formula	symmetry	case	method	remark	theoretical widest band gap in the vicinity of the Fermi level [eV]	theoretical energy of the lowest unoccupied state relative to the highest occupied state [eV]	largest local spin magnetic moment μ$_{spin}$ [Bohr magnetons]
CaNi4O8	R-3m	P substituting for O (site 2 of 2), 12.5% P	N12-SX	doubtful: the cells may differ in a second way, such as a distortion that only some of them made, so their differences needn't come from the stated change	1.869	1.869	0.742